Simulation summary

| Crystal | Symmetry | Method | Remark | Result |
|---|---|---|---|---|
| ordered Mg0.5Cd0.5In2O4 | F-43m | GGA-PBEsol | - | shear modulus (Hill average) 51.08 GPa; Young's modulus (Hill average) 136.7 GPa; elastic constant C11 188.6 GPa; elastic constant C12 116.4 GPa; elastic constant C44 64.45 GPa |
| FeRu2In | R-3m | MACE-MPA-0 (machine-learned potential) | - | shear modulus (Hill average) 75.70 GPa; Young's modulus (Hill average) 200.0 GPa; highest zone-centre vibration of the computed cell 220.2 cm⁻¹; Poisson's ratio (Hill average) 0.321; longitudinal speed of sound in a polycrystal 5.308 km/s; transverse speed of sound in a polycrystal 2.726 km/s |
| Al2AgLiSe4 | I-4 | LDA | - | shear modulus (Hill average) 17.43 GPa; Young's modulus (Hill average) 47.11 GPa; elastic constant C11 69.23 GPa; elastic constant C12 43.36 GPa; elastic constant C13 46.37 GPa |
| ZnHf2C | P63/mmc | PET-OMat-S (machine-learned potential) | - | shear modulus (Hill average) 69.53 GPa; Young's modulus (Hill average) 175.0 GPa; elastic constant C11 258.9 GPa; elastic constant C12 78.31 GPa; elastic constant C13 60.07 GPa; elastic constant C33 188.1 GPa |
| IrNaTl2F6 | Fm-3m | GGA-PBEsol | - | shear modulus (Hill average) 17.08 GPa; Young's modulus (Hill average) 46.07 GPa; elastic constant C11 95.40 GPa; elastic constant C12 28.37 GPa; elastic constant C44 10.49 GPa |
| Ga2AlB2P5 | R3m | PET-OMAD-S (machine-learned potential) | - | shear modulus (Hill average) 57.95 GPa; Young's modulus (Hill average) 146.1 GPa; elastic constant C11 176.2 GPa; elastic constant C12 58.95 GPa; elastic constant C13 53.13 GPa; elastic constant C33 236.2 GPa |
| ordered Mg0.375Hg0.625S0.75Se0.25 | P3m1 | PET-OMat-S (machine-learned potential) | - | shear modulus (Hill average) 16.45 GPa; Young's modulus (Hill average) 44.33 GPa; elastic constant C11 71.48 GPa; elastic constant C12 40.84 GPa; elastic constant C13 32.37 GPa; elastic constant C33 81.92 GPa |
| ordered Cs0.5Rb0.5SbF4 | C2 | SevenNet-l3i5+D3(BJ) (machine-learned potential) | doubtful: it relaxed to a cell whose proportions differ from the given one's by over 8% | shear modulus (Hill average) 6.70 GPa; Young's modulus (Hill average) 17.32 GPa; Poisson's ratio (Hill average) 0.293; longitudinal speed of sound in a polycrystal 2.304 km/s; transverse speed of sound in a polycrystal 1.247 km/s; elastic Debye temperature 153.3 K |
| ordered HgS0.2Se0.8 | I-4 | PET-OMat-S (machine-learned potential) | - | shear modulus (Hill average) 14.78 GPa; Young's modulus (Hill average) 39.74 GPa; elastic constant C11 58.41 GPa; elastic constant C12 31.95 GPa; elastic constant C13 37.03 GPa; elastic constant C33 53.02 GPa |
| AgNaGe2H6 | Pm | PET-OMat-S (machine-learned potential) | - | shear modulus (Hill average) 7.00 GPa; Young's modulus (Hill average) 17.22 GPa; Poisson's ratio (Hill average) 0.231; longitudinal speed of sound in a polycrystal 2.548 km/s; transverse speed of sound in a polycrystal 1.508 km/s; elastic Debye temperature 200.7 K |
| PdRhAs | F-43m | PET-OMat-S (machine-learned potential) | - | shear modulus (Hill average) 39.60 GPa; Young's modulus (Hill average) 109.1 GPa; elastic constant C11 191.2 GPa; elastic constant C12 128.1 GPa; elastic constant C44 46.11 GPa; Poisson's ratio (Hill average) 0.378 |
| TiW2SiC4 | P3m1 | PET-MAD-S 1.6 (machine-learned potential) | - | shear modulus (Hill average) 71.88 GPa; Young's modulus (Hill average) 193.0 GPa; elastic constant C11 281.9 GPa; elastic constant C12 120.5 GPa; elastic constant C13 177.3 GPa; elastic constant C33 375.6 GPa |
| zircon-type lanthanum vanadate | - | r²SCAN | - | shear modulus (Hill average) 35.59 GPa; Young's modulus (Hill average) 96.93 GPa; elastic constant C11 201.3 GPa; elastic constant C12 37.27 GPa; elastic constant C13 79.12 GPa; elastic constant C33 293.9 GPa |
| Y2S2BrI | Pmm2 | rVV10 | - | shear modulus (Hill average) 16.01 GPa; Young's modulus (Hill average) 39.64 GPa; Poisson's ratio (Hill average) 0.238 |
| CaBa2Sb2 | P-3m1 | GGA-PBEsol | - | shear modulus (Hill average) 9.77 GPa; Young's modulus (Hill average) 26.35 GPa; elastic constant C11 43.25 GPa; elastic constant C12 28.17 GPa; elastic constant C13 17.15 GPa |
| Mg2ZnCdHf2O8 | Imm2 | GGA-PBEsol | - | shear modulus (Hill average) 58.82 GPa; Young's modulus (Hill average) 155.1 GPa; Poisson's ratio (Hill average) 0.319; longitudinal speed of sound in a polycrystal 5.648 km/s; transverse speed of sound in a polycrystal 2.913 km/s |
| SnCu2Ag | Amm2 | PET-OMat-S (machine-learned potential) | - | shear modulus (Hill average) 22.04 GPa; Young's modulus (Hill average) 61.28 GPa; Poisson's ratio (Hill average) 0.390; longitudinal speed of sound in a polycrystal 3.683 km/s; transverse speed of sound in a polycrystal 1.563 km/s; elastic Debye temperature 207.6 K |
| In7As2P5 | R3m | PET-MAD-S 1.6 (machine-learned potential) | - | shear modulus (Hill average) 27.81 GPa; Young's modulus (Hill average) 72.60 GPa; elastic constant C11 105.9 GPa; elastic constant C12 43.73 GPa; elastic constant C13 36.66 GPa; elastic constant C33 113.6 GPa |
| AgCd2Fe | P4/mmm | HSE12s | doubtful | shear modulus (Hill average) 32.24 GPa; Young's modulus (Hill average) 83.54 GPa; Poisson's ratio (Hill average) 0.296; longitudinal speed of sound in a polycrystal 3.599 km/s; transverse speed of sound in a polycrystal 1.939 km/s; elastic Debye temperature 242.3 K |
| MgPd2Ga | P4/mmm | PET-OMat-S (machine-learned potential) | - | shear modulus (Hill average) 29.97 GPa; Young's modulus (Hill average) 82.87 GPa; elastic constant C11 161.2 GPa; elastic constant C12 74.71 GPa; elastic constant C13 113.8 GPa; elastic constant C33 131.1 GPa |
| Al3Co2Ru | P4/mmm | PET-OMAD-S (machine-learned potential) | - | shear modulus (Hill average) 113.5 GPa; Young's modulus (Hill average) 283.2 GPa; elastic constant C11 301.0 GPa; elastic constant C12 130.1 GPa; elastic constant C13 125.2 GPa; elastic constant C33 318.1 GPa |
| SnPb4SeTe4 | C2/m | GGA-PBEsol | - | shear modulus (Hill average) 28.22 GPa; Young's modulus (Hill average) 70.48 GPa; highest zone-centre vibration of the computed cell 116.5 cm⁻¹; energy of mixing from Pb5SeTe4 and Sn5SeTe4 in the C2/m structure -0.686 meV/atom; Poisson's ratio (Hill average) 0.249; longitudinal speed of sound in a polycrystal 3.247 km/s |
| K2Cs2H3Br | Pmmm | GGA-PBEsol | - | shear modulus (Hill average) 4.28 GPa; Young's modulus (Hill average) 11.49 GPa; highest zone-centre vibration of the computed cell 672.5 cm⁻¹; Poisson's ratio (Hill average) 0.342; longitudinal speed of sound in a polycrystal 2.546 km/s; transverse speed of sound in a polycrystal 1.248 km/s |
| Ga3In3Sb2As2P2 | Cm | GGA-PBEsol | - | shear modulus (Hill average) 30.83 GPa; Young's modulus (Hill average) 78.63 GPa; highest zone-centre vibration of the computed cell 334.6 cm⁻¹; energy of mixing from In3Ga3Sb2P4 and In3Ga3Sb2As4 in the Cm structure -1.986 meV/atom; Poisson's ratio (Hill average) 0.275; Vickers hardness (empirical estimate) 4.655 GPa |
| ordered In0.25Ga0.25Al0.5Sb0.5As0.5 | Cm | MACE-MPA-0 (machine-learned potential) | - | shear modulus (Hill average) 22.94 GPa; Young's modulus (Hill average) 59.88 GPa; highest zone-centre vibration of the computed cell 223.5 cm⁻¹; Poisson's ratio (Hill average) 0.305; longitudinal speed of sound in a polycrystal 3.739 km/s; transverse speed of sound in a polycrystal 1.981 km/s |
| ZnHgCdSe3 | Cm | GGA-PBEsol | - | shear modulus (Hill average) 18.31 GPa; Young's modulus (Hill average) 49.49 GPa; Poisson's ratio (Hill average) 0.351; longitudinal speed of sound in a polycrystal 3.509 km/s; transverse speed of sound in a polycrystal 1.680 km/s; elastic Debye temperature 189.3 K |
| AgTeF6 | Fm-3m | PET-MAD-S 1.6 (machine-learned potential) | - | shear modulus (Hill average) 6.30 GPa; Young's modulus (Hill average) 17.99 GPa; elastic constant C11 71.52 GPa; elastic constant C12 26.06 GPa; elastic constant C44 1.60 GPa; Poisson's ratio (Hill average) 0.427 |
| SnGe4 | R3m | PET-OMat-S (machine-learned potential) | - | shear modulus (Hill average) 32.91 GPa; Young's modulus (Hill average) 81.04 GPa; elastic constant C11 97.70 GPa; elastic constant C12 28.32 GPa; elastic constant C13 22.70 GPa; elastic constant C33 109.7 GPa |
| ordered Sn0.4Ge0.6 | Imma | PET-OMAD-S (machine-learned potential) | - | shear modulus (Hill average) 24.97 GPa; Young's modulus (Hill average) 64.42 GPa; Poisson's ratio (Hill average) 0.290; Vickers hardness (empirical estimate) 3.770 GPa; longitudinal speed of sound in a polycrystal 3.910 km/s; transverse speed of sound in a polycrystal 2.127 km/s |
| AlNb2MoC2 | P3m1 | PET-OMat-S (machine-learned potential) | - | shear modulus (Hill average) 113.3 GPa; Young's modulus (Hill average) 284.7 GPa; elastic constant C11 336.2 GPa; elastic constant C12 105.6 GPa; elastic constant C13 140.5 GPa; elastic constant C33 308.7 GPa |
| GaPdLa2 | Amm2 | SevenNet-l3i5 (machine-learned potential) | doubtful: it relaxed to a cell whose proportions differ from the given one's by over 8% | shear modulus (Hill average) 8.45 GPa; Young's modulus (Hill average) 24.06 GPa; Poisson's ratio (Hill average) 0.423; longitudinal speed of sound in a polycrystal 3.014 km/s; transverse speed of sound in a polycrystal 1.098 km/s; elastic Debye temperature 123.9 K |
| AgSrGe3 | I4mm | MACE-MPA-0 (machine-learned potential) | - | shear modulus (Hill average) 13.63 GPa; Young's modulus (Hill average) 37.74 GPa; elastic constant C11 64.47 GPa; elastic constant C12 49.33 GPa; elastic constant C13 46.88 GPa; elastic constant C33 77.28 GPa |